formula	system	functional	remark	electric quadrupole interaction constant C_Q(⁶⁷Zn) [MHz]
amorphous In-Zn oxide (In:Zn = 1:3)	Zn atom (bonded to 3 O and 1 H; to 4 O without the defect; 1.90 Å from the defect) at an O vacancy holding one H (charge +1; as H on metal; the missing O was bonded to 4 Zn; nearest metals Zn at 1.9 Å, Zn at 2.0 Å, Zn at 2.0 Å, Zn at 3.0 Å and Zn at 3.5 Å)	HSE06 on r2SCAN geometries	such values missed their lab check; a learned potential made the glass	-18.0